Calculated properties

Within GFN1-xTB (tight binding), cubic Rh7Al (space group Fm-3m, cubic) is found to have a lowest optical-branch frequency at the BZ center (negative for an imaginary mode) of 108.7 cm^-1.
cubic ordered TaW0.5Mo0.5 (space group Fm-3m, cubic) was studied in PET-OMat-S (machine-learned potential), where its lowest optical-branch frequency at the BZ center (negative for an imaginary mode) equals 159.4 cm^-1.